First-principles data

- FeMn2Mo3W3Nb3 (space group Imm2, no. 44): DFT-r2SCAN (remark: doubtful) volume 15.1 Å³ per atom
- Li2KP (space group R3m, no. 160): DFT-HSE06 E_form -0.59 eV per atom
- RbAsTe2 (space group R3m, no. 160): GW (G0W0@r²SCAN) calculated energy gap 1.28 eV
- Pb2SrO2Br2 (space group C2/m, no. 12): DFT-HSE06 calculated direct gap Eg,dir 3.415 eV
- Ru5Nb (space group Cmmm, no. 65), fixed NbNi5 cell: MACE-MPA-0 (machine-learned potential) (remark: without LO-TO splitting) ω_max(Γ) 332 1/cm
- BiY2SbO8 (space group Cmmm, no. 65): DFT-r2SCAN theoretical density 6.357 g/cm³, average nearest-neighbor distance ⟨dNN⟩ 2.050 angstrom, lattice parameter a 6.917 angstrom, b-axis lattice constant 7.223 angstrom, cell parameter along the c axis 6.657 angstrom, mean Y-site bond distance (CN = 6) 2.244 angstrom
- ordered Ga0.5Al0.5BN2 (space group Cm, no. 8), -2.4% (100) biaxial strain, out-of-plane dimension fixed: DFT-HSE06 calculated direct gap Eg,dir 5.521 eV
- Te2SeSO8 (space group Cm, no. 8), (010)-plane biaxial strain: +2%: DFT-PBEsol lowest optical-branch frequency at the BZ center (negative for an imaginary mode) -56.48 1/cm, direction-averaged optical dielectric constant 4.608, directionally averaged long-wavelength refractive index 2.147